r2SCAN gives NaTl (Cmcm) a ratio of the second-greatest to the greatest of the three principal plasma energies of 0.98, a share of sunlight that a flat surface absorbs of 25 %, a transmittance of daylight through a film 10 nm thick of 45 %, a plasmonic quality −ε1/ε2 at 633 nm of 2.14, a reflectance at 633 nm of 77 % and a contrast of the reflectance between polarisations at 633 nm of 31 points.
r2SCAN predicts that Ti2GeSi3 (C2221) has a ratio of the second-greatest to the greatest of the three principal plasma energies of 0.97, a share of sunlight that a flat surface absorbs of 45 %, a transmittance of daylight through a film 10 nm thick of 23 %, a plasmonic quality −ε1/ε2 at 633 nm of 0.00, a reflectance at 633 nm of 50 % and a contrast of the reflectance between polarisations at 633 nm of 4 points.
r2SCAN gives Ti3GaC4 (Pm-3m) a ratio of the second-greatest to the greatest of the three principal plasma energies of 1, a share of sunlight that a flat surface absorbs of 43 %, a transmittance of daylight through a film 10 nm thick of 23 %, a plasmonic quality −ε1/ε2 at 532 nm of 0.00, a reflectance at 532 nm of 51 % and a contrast of the reflectance between polarisations at 532 nm of 0 points.
r2SCAN predicts that Nd3Cu4Sn4 (Immm) has a ratio of the second-greatest to the greatest of the three principal plasma energies of 0.75, a share of sunlight that a flat surface absorbs of 50 %, a transmittance of daylight through a film 200 nm thick of 0.00 %, a plasmonic quality −ε1/ε2 at 555 nm of 0.00, a reflectance at 555 nm of 48 % and a contrast of the reflectance between polarisations at 555 nm of 4 points.
r2SCAN gives CuZn7 (Fm-3m) a ratio of the second-greatest to the greatest of the three principal plasma energies of 1, a share of sunlight that a flat surface absorbs of 13 %, a transmittance of daylight through a film 10 nm thick of 18 %, a plasmonic quality −ε1/ε2 at 633 nm of 2.53, a reflectance at 633 nm of 89 % and a contrast of the reflectance between polarisations at 633 nm of 0 points.
r2SCAN predicts that Zr5O2 (C2/c) has a ratio of the second-greatest to the greatest of the three principal plasma energies of 0.74, a share of sunlight that a flat surface absorbs of 46 %, a transmittance of daylight through a film 200 nm thick of 0.00 %, a plasmonic quality −ε1/ε2 at 555 nm of 0.00, a reflectance at 555 nm of 50 % and a contrast of the reflectance between polarisations at 555 nm of 4 points.
r2SCAN predicts that Chevrel-phase Mo3S4 has a ratio of the second-greatest to the greatest of the three principal plasma energies of 1, a share of sunlight that a flat surface absorbs of 59 %, a transmittance of daylight through a film 200 nm thick of 0.00 %, a plasmonic quality −ε1/ε2 at 555 nm of 0.00, a reflectance at 555 nm of 41 % and a contrast of the reflectance between polarisations at 555 nm of 0 points.
r2SCAN+rVV10 predicts that Hf6RePb2 (P-62m) has a ratio of the second-greatest to the greatest of the three principal plasma energies of 0.44, a share of sunlight that a flat surface absorbs of 46 %, a transmittance of daylight through a film 10 nm thick of 25 %, a plasmonic quality −ε1/ε2 at 633 nm of 0.00, a reflectance at 633 nm of 50 % and a contrast of the reflectance between polarisations at 633 nm of 6 points.
r2SCAN+rVV10 gives Ti3Mo13 (Amm2) a ratio of the second-greatest to the greatest of the three principal plasma energies of 1, a share of sunlight that a flat surface absorbs of 33 %, a transmittance of daylight through a film 10 nm thick of 15 %, a plasmonic quality −ε1/ε2 at 633 nm of 0.14, a reflectance at 633 nm of 62 % and a contrast of the reflectance between polarisations at 633 nm of 2 points.
r2SCAN gives Ca2NiAlO5 (Ima2) a ratio of the second-greatest to the greatest of the three principal plasma energies of 0.79, a share of sunlight that a flat surface absorbs of 81 %, a transmittance of daylight through a film 10 nm thick of 77 %, a plasmonic quality −ε1/ε2 at 633 nm of 0.00, a reflectance at 633 nm of 23 % and a contrast of the reflectance between polarisations at 633 nm of 17 points.
r2SCAN+rVV10 predicts that Hg3Bi4Sb2 (P-1) has a ratio of the second-greatest to the greatest of the three principal plasma energies of 0.86, a share of sunlight that a flat surface absorbs of 28 %, a transmittance of daylight through a film 10 nm thick of 15 %, a plasmonic quality −ε1/ε2 at 633 nm of 0.68, a reflectance at 633 nm of 75 % and a contrast of the reflectance between polarisations at 633 nm of 7 points.
r2SCAN gives NaZn2Al4 (Cmmm) a ratio of the second-greatest to the greatest of the three principal plasma energies of 0.88, a share of sunlight that a flat surface absorbs of 26 %, a transmittance of daylight through a film 10 nm thick of 9 %, a plasmonic quality −ε1/ε2 at 633 nm of 0.12, a reflectance at 633 nm of 70 % and a contrast of the reflectance between polarisations at 633 nm of 9 points.
r2SCAN gives Y2Ge (P-62m) a ratio of the second-greatest to the greatest of the three principal plasma energies of 0.47, a share of sunlight that a flat surface absorbs of 56 %, a transmittance of daylight through a film 10 nm thick of 25.6 %, a plasmonic quality −ε1/ε2 at 555 nm of 0.00, a reflectance at 555 nm of 46 % and a contrast of the reflectance between polarisations at 555 nm of 4 points.
r2SCAN gives MnCo5Ga6 (P4/mmm) a ratio of the second-greatest to the greatest of the three principal plasma energies of 1, a share of sunlight that a flat surface absorbs of 48 %, a transmittance of daylight through a film 200 nm thick of 0.00 %, a plasmonic quality −ε1/ε2 at 555 nm of 0.00, a reflectance at 555 nm of 47 % and a contrast of the reflectance between polarisations at 555 nm of 2 points.
r2SCAN predicts that Zr3S (P4_2/n) has a ratio of the second-greatest to the greatest of the three principal plasma energies of 0.98, a share of sunlight that a flat surface absorbs of 39 %, a transmittance of daylight through a film 10 nm thick of 19 %, a plasmonic quality −ε1/ε2 at 633 nm of 0.04, a reflectance at 633 nm of 58 % and a contrast of the reflectance between polarisations at 633 nm of 4 points.
r2SCAN predicts that ordered In0.5Al0.5Bi (I-42d) (remark: only rough, in a semimetal) has a ratio of the second-greatest to the greatest of the three principal plasma energies of 0.99.